Relaxed structures from a DFT study of W on Al's site in AlN (P63mc)

They can include metastable forms and reference structures, such as a clean host or a free molecule. Learned potentials proposed many of the starting structures, and made any amorphous part.

A periodic cell (Al79N80W, charge +2, net moment 1 μB), relaxed in HSE06:
160
Lattice="-12.4285 0 0 6.2142 -5.3817 9.9579 -1.5536 13.4542 0" pbc="T T T"
Al -6.196 1.8 0.002
Al -3.116 1.802 0
Al -12.483 1.858 0.011
Al -9.242 1.86 0.025
Al -10.869 4.498 0.002
Al -7.753 4.502 0.008
Al -4.66 4.484 0.009
Al -1.56 4.498 0.001
Al -12.425 7.16 0
Al -9.312 7.167 0.005
Al -6.212 7.174 0.011
Al -3.119 7.157 0.008
Al -10.857 9.803 0.011
Al -1.572 9.765 0.024
Al -7.76 9.858 0.005
Al -4.671 9.854 0.007
Al -9.259 12.574 0.013
Al -6.218 12.557 -0.001
Al -3.19 12.577 0.013
N -10.887 -0.891 1.828
N -7.772 -0.895 1.893
N -4.663 -0.896 1.897
N -1.558 -0.897 1.89
N -9.319 1.796 1.901
N -6.214 1.791 1.898
N -3.104 1.791 1.895
N -0.001 1.798 1.888
N -10.874 4.484 1.899
N -7.766 4.487 1.91
N -4.659 4.484 1.91
N -1.552 4.485 1.898
N -9.319 7.175 1.908
N -6.213 7.176 1.919
N -3.109 7.172 1.91
N 0.001 7.177 1.898
N -10.877 9.869 1.893
N -7.767 9.867 1.908
N -4.662 9.866 1.909
N -1.555 9.863 1.902
Al -10.881 0.948 2.505
Al -7.759 0.902 2.501
Al -4.659 0.899 2.492
Al -1.56 0.903 2.497
Al -9.32 3.601 2.499
Al -6.212 3.586 2.492
Al -3.104 3.587 2.49
Al -0.001 3.603 2.496
Al -10.876 6.278 2.49
Al -7.766 6.279 2.502
Al -4.662 6.275 2.501
Al -1.552 6.276 2.49
Al -9.316 8.965 2.493
Al -6.215 8.967 2.501
Al -3.117 8.96 2.498
Al 0.001 8.96 2.5
Al -10.844 11.642 2.496
Al -1.601 11.64 2.506
Al -7.762 11.66 2.494
Al -4.674 11.658 2.496
N -9.33 -1.788 4.376
N -6.217 -1.787 4.389
N -3.103 -1.788 4.389
N 0.007 -1.789 4.379
N -7.769 0.897 4.39
N -4.658 0.897 4.389
N -1.549 0.897 4.386
N 1.552 0.89 4.378
N -9.325 3.583 4.392
N -6.215 3.582 4.392
N -3.102 3.584 4.388
N 0.002 3.584 4.389
N -7.768 6.279 4.42
N -4.663 6.28 4.418
N -1.55 6.276 4.389
N 1.551 6.276 4.39
N -9.327 8.975 4.391
N -6.214 8.971 4.418
N -3.102 8.974 4.393
N 0.001 8.971 4.391
Al -7.77 -0.892 4.981
Al -4.659 -0.891 4.979
Al -1.552 -0.89 4.984
Al 1.553 -0.895 4.992
Al -9.321 1.791 4.983
Al -6.211 1.789 4.98
Al -3.105 1.792 4.979
Al -0.002 1.795 4.985
Al -7.769 4.468 4.97
Al -4.657 4.468 4.967
Al -1.551 4.481 4.978
Al 1.551 4.482 4.98
Al -9.336 7.18 4.968
Al -6.215 7.176 4.976
Al -3.093 7.179 4.968
Al -0.001 7.174 4.977
Al -7.779 9.878 4.969
Al -4.649 9.878 4.971
Al -1.548 9.867 4.982
Al 1.548 9.87 4.981
N -6.223 -3.577 6.878
N -3.094 -3.577 6.879
N 0.005 -3.582 6.879
N 3.107 -3.583 6.879
N -7.773 -0.896 6.877
N -4.657 -0.897 6.879
N -1.545 -0.895 6.878
N 1.554 -0.897 6.881
N -6.214 1.788 6.881
N -3.102 1.788 6.878
N 0.004 1.792 6.879
N 3.102 1.787 6.878
N -7.772 4.468 6.88
N -4.658 4.469 6.874
N -1.551 4.482 6.879
N 1.553 4.482 6.881
N -9.334 7.18 6.879
N -3.094 7.182 6.873
N 0 7.178 6.877
N -6.219 7.178 6.956
Al -7.809 6.253 7.374
Al -4.621 6.255 7.384
Al -6.212 9.019 7.376
Al -6.217 -1.774 7.459
Al -3.098 -1.775 7.464
Al 0.004 -1.79 7.475
Al 3.106 -1.79 7.472
Al -7.771 0.897 7.467
Al -4.656 0.898 7.467
Al -1.547 0.898 7.471
Al 1.551 0.894 7.476
Al -6.212 3.573 7.459
Al -3.095 3.575 7.461
Al 0 3.582 7.47
Al 3.093 3.572 7.465
Al -1.543 6.273 7.459
Al 1.539 6.271 7.459
Al -3.094 8.976 7.46
Al 0.002 8.971 7.464
Al 3.099 8.977 7.456
N -4.626 6.262 9.329
N -1.547 -4.486 9.367
N 1.56 -4.489 9.366
N 4.672 -4.49 9.363
N -4.626 -4.417 9.359
N -6.213 -1.775 9.361
N -3.096 -1.773 9.367
N 0.002 -1.794 9.375
N 3.11 -1.793 9.371
N -4.655 0.902 9.369
N -1.547 0.902 9.373
N 1.549 0.891 9.376
N 4.658 0.903 9.369
N -6.211 3.587 9.367
N -3.098 3.582 9.366
N -0.001 3.583 9.373
N 3.092 3.571 9.369
N -7.814 6.218 9.364
N -1.549 6.271 9.363
N 1.542 6.267 9.363
W -6.256 7.196 9.822

A periodic cell (Al79N80W, charge +1, net moment 2 μB), relaxed in HSE06:
160
Lattice="-12.4285 0 0 6.2142 -5.3817 9.9579 -1.5536 13.4542 0" pbc="T T T"
Al -6.207 1.798 0
Al -3.115 1.801 0
Al -12.471 1.854 0.016
Al -9.28 1.853 0.016
Al -10.875 4.496 -0.001
Al -7.756 4.499 0.008
Al -4.663 4.484 0.007
Al -1.564 4.5 0.001
Al -12.43 7.17 -0.001
Al -9.31 7.161 0.006
Al -6.212 7.174 0.009
Al -3.121 7.162 0.007
Al -10.847 9.802 0.017
Al -1.583 9.802 0.016
Al -7.758 9.859 0.005
Al -4.67 9.86 0.005
Al -9.256 12.566 0.018
Al -6.214 12.559 0.003
Al -3.173 12.567 0.017
N -10.875 -0.896 1.853
N -7.763 -0.896 1.901
N -4.66 -0.895 1.901
N -1.558 -0.895 1.9
N -9.318 1.8 1.899
N -6.214 1.793 1.898
N -3.107 1.794 1.898
N -0.004 1.8 1.899
N -10.876 4.485 1.898
N -7.766 4.489 1.911
N -4.661 4.486 1.91
N -1.554 4.486 1.9
N -9.316 7.172 1.91
N -6.213 7.175 1.915
N -3.112 7.172 1.911
N -0.001 7.177 1.898
N -10.872 9.861 1.9
N -7.764 9.865 1.909
N -4.664 9.866 1.909
N -1.556 9.861 1.9
Al -10.876 0.909 2.48
Al -7.765 0.9 2.495
Al -4.66 0.899 2.491
Al -1.557 0.901 2.494
Al -9.323 3.596 2.494
Al -6.213 3.585 2.491
Al -3.105 3.588 2.49
Al -0.001 3.597 2.495
Al -10.876 6.278 2.488
Al -7.763 6.28 2.506
Al -4.664 6.277 2.505
Al -1.553 6.278 2.49
Al -9.316 8.966 2.494
Al -6.214 8.966 2.504
Al -3.112 8.966 2.495
Al 0 8.966 2.495
Al -10.867 11.656 2.482
Al -7.762 11.66 2.496
Al -4.666 11.66 2.496
Al -1.562 11.656 2.482
N -9.326 -1.79 4.377
N -6.215 -1.789 4.391
N -3.106 -1.789 4.391
N 0.004 -1.791 4.377
N -7.769 0.899 4.389
N -4.66 0.898 4.39
N -1.552 0.898 4.388
N 1.552 0.893 4.375
N -9.326 3.587 4.389
N -6.215 3.583 4.39
N -3.103 3.586 4.388
N 0 3.588 4.391
N -7.763 6.282 4.422
N -4.666 6.281 4.422
N -1.551 6.277 4.388
N 1.551 6.278 4.387
N -9.325 8.973 4.39
N -6.214 8.965 4.421
N -3.104 8.973 4.39
N 0 8.971 4.389
Al -7.772 -0.893 4.976
Al -4.66 -0.893 4.98
Al -1.549 -0.893 4.976
Al 1.553 -0.895 4.979
Al -9.325 1.791 4.976
Al -6.214 1.79 4.98
Al -3.105 1.792 4.979
Al 0.001 1.794 4.977
Al -7.77 4.47 4.972
Al -4.658 4.47 4.971
Al -1.552 4.483 4.979
Al 1.551 4.485 4.979
Al -9.334 7.181 4.971
Al -6.214 7.176 5.007
Al -3.095 7.18 4.971
Al 0 7.176 4.975
Al -7.778 9.876 4.972
Al -4.65 9.876 4.973
Al -1.55 9.871 4.977
Al 1.549 9.871 4.977
N -6.229 -3.574 6.87
N -3.092 -3.574 6.871
N 0.002 -3.583 6.878
N 3.105 -3.583 6.878
N -7.775 -0.892 6.875
N -4.66 -0.896 6.881
N -1.546 -0.894 6.875
N 1.552 -0.897 6.877
N -6.215 1.79 6.882
N -3.103 1.787 6.878
N 0.003 1.794 6.877
N 3.101 1.788 6.875
N -7.773 4.465 6.871
N -4.656 4.464 6.871
N -1.552 4.483 6.88
N 1.553 4.485 6.88
N -9.339 7.183 6.87
N -3.09 7.182 6.87
N 0 7.179 6.874
N -6.214 7.176 6.998
Al -7.824 6.246 7.416
Al -4.605 6.245 7.416
Al -6.214 9.037 7.417
Al -6.222 -1.776 7.462
Al -3.098 -1.776 7.464
Al 0.002 -1.791 7.47
Al 3.104 -1.789 7.469
Al -7.774 0.899 7.466
Al -4.658 0.898 7.468
Al -1.547 0.897 7.468
Al 1.55 0.894 7.471
Al -6.215 3.579 7.464
Al -3.096 3.573 7.466
Al 0.001 3.584 7.47
Al 3.095 3.573 7.466
Al -1.541 6.276 7.464
Al 1.541 6.277 7.464
Al -3.1 8.975 7.463
Al 0 8.972 7.464
Al 3.1 8.976 7.462
N -4.661 -4.346 9.336
N -7.885 6.211 9.335
N -4.545 6.211 9.336
N -1.558 -4.486 9.369
N 1.554 -4.486 9.366
N 4.664 -4.485 9.368
N -6.225 -1.765 9.363
N -3.096 -1.765 9.366
N 0 -1.794 9.373
N 3.105 -1.791 9.37
N -4.659 0.905 9.37
N -1.544 0.898 9.37
N 1.548 0.89 9.372
N 4.654 0.906 9.369
N -6.215 3.595 9.369
N -3.089 3.567 9.369
N 0.001 3.582 9.371
N 3.087 3.567 9.368
N -1.535 6.271 9.365
N 1.534 6.272 9.365
W -6.215 7.177 9.728

A periodic cell (Al79N80W, net moment 3 μB), relaxed in HSE06:
160
Lattice="-12.4285 0 0 6.2142 -5.3817 9.9579 -1.5536 13.4542 0" pbc="T T T"
Al -12.426 1.791 0.003
Al -9.322 1.79 0.011
Al -3.09 1.806 0.008
Al -10.875 4.485 0.002
Al -1.553 4.487 0.004
Al -12.427 7.177 0
Al -9.325 7.183 0
Al -6.216 7.183 0
Al -3.104 7.176 0
Al -10.877 9.87 0.002
Al -7.773 9.871 0.01
Al -1.552 9.868 0.001
Al -12.427 12.558 -0.001
N -6.339 1.922 1.812
N -6.171 12.385 1.813
N -10.878 -0.899 1.901
N -7.798 -0.914 1.875
N -1.543 -0.898 1.899
N -9.319 1.785 1.909
N -3.021 1.847 1.884
N 0.021 1.793 1.9
N -10.872 4.486 1.902
N -7.787 4.52 1.895
N -4.656 4.499 1.897
N -1.54 4.503 1.902
N -9.33 7.186 1.901
N -6.216 7.183 1.9
N -3.099 7.172 1.901
N 0.004 7.18 1.901
N -4.643 9.834 1.894
N -10.882 9.865 1.902
N -7.781 9.87 1.909
N -1.551 9.866 1.903
W -4.834 0.797 2.493
Al -10.866 0.896 2.491
Al -7.751 0.871 2.506
Al -1.532 0.905 2.489
Al -9.319 3.582 2.485
Al -3.091 3.607 2.488
Al 0.004 3.587 2.485
Al -6.234 3.662 2.484
Al -10.875 6.279 2.489
Al -7.778 6.301 2.488
Al -4.659 6.291 2.486
Al -1.544 6.285 2.491
Al -9.328 8.976 2.491
Al -6.221 8.979 2.486
Al -3.095 8.957 2.491
Al 0.001 8.97 2.491
Al -4.611 11.609 2.483
Al -10.885 11.655 2.487
Al -7.786 11.687 2.506
Al -1.547 11.66 2.491
N -9.322 -1.794 4.391
N -6.221 -1.807 4.411
N -3.113 -1.791 4.382
N -0.003 -1.793 4.394
N -7.781 0.9 4.411
N -1.546 0.901 4.391
N 1.553 0.898 4.392
N -9.32 3.59 4.388
N -6.215 3.587 4.384
N -3.103 3.599 4.391
N 0.001 3.588 4.387
N -7.768 6.283 4.387
N -4.662 6.28 4.386
N -1.55 6.286 4.393
N 1.552 6.28 4.392
N -9.328 8.969 4.394
N -6.215 8.971 4.388
N -3.106 8.972 4.392
N -0.001 8.973 4.394
N -4.64 0.91 4.501
Al -7.769 -0.897 4.988
Al -4.673 -0.92 5.009
Al -1.558 -0.891 4.977
Al 1.555 -0.893 4.976
Al -9.33 1.798 4.983
Al -6.24 1.799 5.008
Al -3.072 1.818 5.001
Al 0.006 1.796 4.979
Al -7.771 4.489 4.977
Al -4.66 4.486 4.978
Al -1.548 4.491 4.975
Al 1.554 4.484 4.972
Al -9.322 7.177 4.975
Al -6.215 7.178 4.975
Al -3.109 7.175 4.974
Al 0.002 7.181 4.982
Al -7.772 9.857 4.984
Al -4.664 9.865 4.976
Al -1.553 9.868 4.982
Al 1.552 9.868 4.983
N -6.215 -3.591 6.884
N -3.111 -3.585 6.873
N 0.001 -3.585 6.889
N 3.104 -3.588 6.888
N -7.768 -0.897 6.887
N -4.661 -0.904 6.899
N -1.562 -0.891 6.874
N 1.556 -0.89 6.873
N -6.22 1.8 6.897
N -3.1 1.803 6.894
N 0.001 1.797 6.88
N 3.105 1.796 6.883
N -7.766 4.487 6.877
N -4.662 4.484 6.877
N -1.552 4.484 6.873
N 1.555 4.479 6.871
N -9.317 7.176 6.871
N -6.214 7.178 6.874
N -3.111 7.174 6.869
N 0.002 7.179 6.889
Al -0.002 -1.777 7.449
Al 1.565 6.272 7.449
Al -6.218 -1.799 7.477
Al -3.106 -1.796 7.477
Al 3.105 -1.789 7.469
Al -7.772 0.897 7.475
Al -4.659 0.9 7.469
Al -1.552 0.902 7.473
Al 1.553 0.902 7.469
Al -6.215 3.593 7.476
Al -3.106 3.596 7.475
Al -0.001 3.591 7.468
Al 3.109 3.588 7.467
Al -7.765 6.28 7.466
Al -4.665 6.278 7.462
Al -1.561 6.276 7.454
Al -6.214 8.969 7.47
Al -3.116 8.967 7.454
Al 0.001 8.972 7.478
Al 3.108 8.967 7.468
N -1.565 -4.488 9.346
N -0.004 -1.762 9.34
N -1.564 6.274 9.346
N 1.576 6.264 9.34
N -4.659 -4.485 9.368
N 1.546 -4.486 9.409
N 4.663 -4.489 9.363
N -6.216 -1.796 9.375
N -3.105 -1.796 9.375
N 3.103 -1.785 9.364
N -4.66 0.898 9.37
N -1.556 0.908 9.369
N 1.553 0.906 9.37
N 4.661 0.898 9.372
N -6.214 3.59 9.372
N -3.11 3.595 9.372
N -0.002 3.595 9.369
N 3.114 3.586 9.365
N -7.764 6.278 9.366
N -4.667 6.277 9.358
Al -0.034 -3.551 9.89
Al 0.012 7.132 9.889
Al -3.115 7.173 9.944
Al -1.559 -0.882 9.955
Al 1.553 -0.888 9.952
Al 1.561 4.476 9.951
Al 3.112 7.174 9.952

A periodic cell (Al79N80W, charge -1, net moment 4 μB), relaxed in HSE06:
160
Lattice="-12.4285 0 0 6.2142 -5.3817 9.9579 -1.5536 13.4542 0" pbc="T T T"
Al -12.416 1.749 0.014
Al -9.289 1.822 0.003
Al -6.205 1.802 -0.001
Al -7.754 4.502 0.002
Al -4.659 4.487 0
Al -1.551 4.476 0.002
Al -9.323 7.176 0.002
Al -6.21 7.186 0
Al -3.112 7.161 0.005
Al -1.537 9.844 0.012
Al -10.908 9.896 0.008
Al -4.649 9.878 -0.001
W -12.608 12.465 -0.001
Al -9.291 12.569 0.003
Al -6.209 12.565 0.008
Al -3.103 12.582 0.015
N -7.754 -0.894 1.907
N -4.661 -0.892 1.909
N -1.571 -0.899 1.926
N -9.31 1.806 1.906
N -6.209 1.794 1.902
N -3.103 1.796 1.902
N 0 1.805 1.923
N -10.874 4.484 1.9
N -7.759 4.491 1.906
N -4.658 4.485 1.903
N -1.554 4.487 1.904
N -9.318 7.17 1.906
N -6.212 7.177 1.903
N -3.112 7.165 1.908
N 0 7.176 1.898
N -10.87 9.862 1.915
N -7.764 9.868 1.904
N -4.664 9.866 1.906
N -1.566 9.851 1.92
N -10.843 -0.876 2.08
Al -10.869 0.923 2.517
Al -7.767 0.896 2.494
Al -4.655 0.898 2.493
Al -1.547 0.895 2.498
Al -9.32 3.594 2.485
Al -6.209 3.584 2.484
Al -3.103 3.587 2.49
Al -0.001 3.593 2.494
Al -10.878 6.277 2.482
Al -7.763 6.282 2.492
Al -4.663 6.277 2.495
Al -1.552 6.279 2.488
Al -9.32 8.97 2.481
Al -6.214 8.97 2.49
Al -3.113 8.965 2.489
Al -0.001 8.975 2.492
Al -10.853 11.654 2.513
Al -7.763 11.663 2.492
Al -4.666 11.66 2.496
Al -1.549 11.663 2.488
N -9.303 -1.798 4.416
N -6.209 -1.792 4.392
N -3.111 -1.792 4.396
N -0.01 -1.799 4.406
N -7.766 0.898 4.396
N -4.656 0.896 4.395
N -1.552 0.902 4.401
N 1.556 0.919 4.42
N -9.326 3.589 4.382
N -6.208 3.58 4.378
N -3.104 3.588 4.39
N -0.001 3.597 4.399
N -7.765 6.279 4.397
N -4.665 6.279 4.398
N -1.552 6.278 4.387
N 1.547 6.276 4.378
N -9.32 8.973 4.378
N -6.213 8.965 4.396
N -3.109 8.967 4.386
N 0.001 8.968 4.393
Al -7.76 -0.897 4.992
Al -4.659 -0.899 4.987
Al -1.554 -0.897 4.982
Al 1.555 -0.895 4.96
Al -9.317 1.8 4.99
Al -6.211 1.789 4.979
Al -3.105 1.796 4.986
Al -0.001 1.803 4.99
Al -7.766 4.469 4.955
Al -4.66 4.479 4.976
Al -1.555 4.489 4.987
Al 1.556 4.489 4.985
Al -9.335 7.182 4.953
Al -6.214 7.177 4.997
Al -3.102 7.179 4.971
Al 0 7.176 4.98
Al -7.77 9.868 4.974
Al -4.654 9.869 4.973
Al -1.555 9.866 4.978
Al 1.556 9.865 4.981
N -7.769 4.448 6.834
N -9.349 7.189 6.833
N -6.219 -3.587 6.864
N -3.088 -3.579 6.86
N 0.006 -3.585 6.88
N 3.104 -3.586 6.876
N -7.761 -0.898 6.889
N -4.659 -0.903 6.888
N -1.55 -0.889 6.883
N 1.555 -0.894 6.873
N -6.21 1.782 6.875
N -3.108 1.795 6.886
N -0.001 1.803 6.89
N 3.112 1.791 6.887
N -4.662 4.476 6.865
N -1.557 4.488 6.888
N 1.56 4.489 6.888
N -6.224 7.17 6.923
N -3.093 7.186 6.858
N 0 7.177 6.877
Al -7.825 6.242 7.383
Al -6.213 -1.804 7.487
Al -3.098 -1.792 7.475
Al 0.004 -1.79 7.463
Al 3.106 -1.792 7.464
Al -7.765 0.894 7.476
Al -4.659 0.892 7.475
Al -1.552 0.903 7.475
Al 1.554 0.897 7.466
Al -6.215 3.58 7.459
Al -3.114 3.591 7.487
Al 0.001 3.596 7.479
Al 3.112 3.582 7.487
Al -4.629 6.271 7.46
Al -1.552 6.285 7.477
Al 1.553 6.288 7.484
Al -6.202 9.002 7.461
Al -3.101 8.972 7.467
Al 0.002 8.97 7.469
Al 3.105 8.97 7.46
N 4.405 6.121 9.215
N 4.637 -4.465 9.349
N -4.607 -4.321 9.313
N -6.211 3.552 9.348
N -4.502 6.241 9.31
N -1.531 -4.471 9.367
N 1.555 -4.476 9.371
N -6.223 -1.8 9.382
N -3.08 -1.763 9.373
N 0.006 -1.787 9.369
N 3.102 -1.787 9.368
N -4.657 0.885 9.373
N -1.546 0.909 9.374
N 1.547 0.892 9.369
N 4.659 0.887 9.375
N -3.113 3.579 9.384
N 0.001 3.596 9.376
N 3.097 3.55 9.382
N -1.527 6.287 9.373
N 1.532 6.294 9.38
Al 3.106 -3.58 9.954
Al -4.661 -0.913 9.955
Al -6.212 1.782 9.954
Al -1.561 4.492 9.956
